Within DFT (PBEsol), RbAuF4 in P4/mmm is found to have a density of states within about 0.2 eV of the Fermi energy of 0.163 states/eV per atom.

gamma-MoC in P-6m2 (+2% uniaxial strain along [1-100], other dimensions held) was studied in DFT (PBEsol), where its density of states within about 0.2 eV of the Fermi energy equals 0.217 states/eV per atom, its mean Fermi velocity ⟨vF⟩ equals 5.594 10⁵ m/s, its E_strain equals 8.213 meV atom⁻¹ and its longitudinal stress in uniaxial tension (+) or compression (−) equals 12.64 GPa.

Within HSE06 hybrid DFT, MnIrCoGe in F-43m is found to have a density of states within about 0.2 eV of the Fermi energy of 0.238 states/eV per atom, a spin polarisation in the vicinity of the Fermi level of 43.08 % and a max. atomic spin moment ms of 3.867 Bohr magnetons.

Within DFT (PBEsol), MoPt7 in P-6m2 is found to have a density of states within about 0.2 eV of the Fermi energy of 1.277 states/eV per atom, a Hill shear modulus of 79.55 GPa, a Young's modulus (Voigt–Reuss–Hill average) of 218.8 GPa, a c11 of 436.3 GPa, a c12 of 222.6 GPa and a c13 of 221.1 GPa.

Within vdW-DF-C09, HfWCN in P3m1 is found to have a density of states within about 0.2 eV of the Fermi energy of 0.328 states/eV per atom.

Within r2SCAN meta-GGA, Co2NiPt2 in R3m (on the lattice of Co2NiAl2) is found to have a density of states within about 0.2 eV of the Fermi energy of 0.735 states/eV per atom, a spin polarisation in the vicinity of the Fermi level of -62.04 %, a c11 of 583.9 GPa, a c12 of 318.2 GPa, a c13 of 250.1 GPa and a c33 of 523.4 GPa.

Within r2SCAN+rVV10, Ge2Te3 in P-31m (+1.5% uniaxial strain along [0001]) is found to have a density of states within about 0.2 eV of the Fermi energy of 0.364 states/eV per atom, an E_strain of 0.492 meV atom⁻¹ and a longitudinal stress in uniaxial tension (+) or compression (−) of 0.396 GPa.

Within r2SCAN meta-GGA, Nb3TaTi4 in P4/mmm is found to have a density of states within about 0.2 eV of the Fermi energy of 1.898 states/eV per atom.

Within HSE06 hybrid DFT, Fe4C2AsSe in P-6m2 (remark: doubtful: it relaxed to a cell whose proportions differ from the given one's by over 8%) is found to have a density of states within about 0.2 eV of the Fermi energy of 0.334 states/eV per atom, a spin polarisation in the vicinity of the Fermi level of 24.61 % and a max. atomic spin moment ms of 3.168 Bohr magnetons.

Within rev-vdW-DF2, WSnS4 in Cm is found to have a density of states within about 0.2 eV of the Fermi energy of 0.348 states/eV per atom.

LaMnSiN in P4/nmm (-3.6% uniaxial strain along [001]) was studied in DFT (PBEsol), where its density of states within about 0.2 eV of the Fermi energy equals 0.395 states/eV per atom, its spin polarisation in the vicinity of the Fermi level equals 13.55 %, its max. atomic spin moment ms equals 1.413 Bohr magnetons, its magnetocrystalline anisotropy energy (positive for an easy axis) equals 0.029 meV atom⁻¹, its magnetocrystalline anisotropy energy per unit volume (positive values favor an easy axis) equals 0.312 MJ/m³ and its orbital magnetic moment μL of the most magnetic species equals 0.027 Bohr magnetons.

Within LAK, Pt2Si3 in P63/mmc (at 4 GPa) is found to have a density of states within about 0.2 eV of the Fermi energy of 0.236 states/eV per atom.

1T-NbSe2 in P-3m1 (+2.4% uniaxial strain along [11-20], other dimensions held) was studied in GFN1-xTB (tight binding), where its density of states within about 0.2 eV of the Fermi energy equals 1.253 states/eV per atom, its mean Fermi velocity ⟨vF⟩ equals 1.920 10⁵ m/s, its E_strain equals 3.408 meV atom⁻¹ and its longitudinal stress in uniaxial tension (+) or compression (−) equals 2.256 GPa.

Eu3Mg4Y in P4/mmm was studied in r2SCAN meta-GGA, where its density of states within about 0.2 eV of the Fermi energy equals 1.167 states/eV per atom, its spin polarisation in the vicinity of the Fermi level equals 40.78 %, its Hill shear modulus equals 15.83 GPa, its Young's modulus (Voigt–Reuss–Hill average) equals 39.63 GPa, its c11 equals 34.21 GPa and its c12 equals 23.79 GPa.

La3Li2Sn2 in Immm (+1.2% biaxial strain in the (001) plane) was studied in vdW-DF2, where its density of states within about 0.2 eV of the Fermi energy equals 1.002 states/eV per atom.

Ge3Sn4C3 in R3m was studied in BEEF-vdW, where its density of states within about 0.2 eV of the Fermi energy equals 0.329 states/eV per atom.